Simulation summary

Q: What does RPBE//rev-vdW-DF2 give for the reaction Mo(PhEt)2* + O* → Mo(cyclo[C(CHCH3)CHCHCHCHCH])(PhEt)* + OH* on Mo(110) precovered with 4.6 O per nm² (1.75 nm² cell, PhEt: ethylbenzene) (remark: the clean surface's cell may differ in width)?
A: The difference in gas-referenced transition-state energy between the covered and clean surfaces (covered − clean) is 1.00 eV.

Q: What does rev-vdW-DF2 give for the reaction Ru(EtCp)(dmpd)* + H* → Ru(dmpd)* + EtCpH* on Ru(0001) precovered with 10.1 H per nm² (1.59 nm² cell, EtCpH: 1-ethylcyclopentadiene, dmpd: 2,4-dimethylpentadienyl) (remark: this method missed its lab check on clean surfaces' barriers; the search may have missed a lower arrangement of the layer; the clean surface's value is doubtful; only an estimate, as no saddle converged; the clean surface's cell may differ in width; it binds differently on the clean surface)?
A: The difference in gas-referenced transition-state energy between the covered and clean surfaces (covered − clean) is 1.11 eV.

Task: estimate the r2SCAN+rVV10//rev-vdW-DF2 result for the reaction AlH3(N(CH3)3)* → AlH2(N(CH3)3)* + H* on Ir(111) precovered with 11.6 F per nm² (supercell area of 1.03 nm²) (remark: the same calculation in rev-vdW-DF2 missed its lab check on clean surfaces' barriers; the saddle has no imaginary mode on a rigid slab; the clean surface's value is doubtful).
Answer: difference in gas-referenced transition-state energy between the covered and clean surfaces (covered − clean) -2.28 eV

Task: estimate the rev-vdW-DF2 result for the reaction Rh(CH2CHCHCH2)(Cp)* → Rh(CH2CHCCH2)(Cp)* + H* on Rh(211) precovered with 11.2 H per nm² (1.78 nm² cell) (remark: this method missed its lab check on clean surfaces' barriers; it binds differently on the clean surface).
Answer: difference in gas-referenced transition-state energy between the covered and clean surfaces (covered − clean) 0.58 eV

Q: What does r2SCAN+rVV10//rev-vdW-DF2 give for the reaction Cu(dmap)2* → Cu(CH3N(CH3)CH2CH(CH2)O)(dmap)* + H* on Al-terminated θ-CuAl2(001) precovered with 1.1 dmap per nm² (1.83 nm² cell, dmap: 1-dimethylamino-2-propoxide) (remark: the same calculation in rev-vdW-DF2 missed its lab check on clean surfaces' barriers; the surface itself rearranges; it binds differently on the clean surface)?
A: The difference in gas-referenced transition-state energy between the covered and clean surfaces (covered − clean) is 0.68 eV.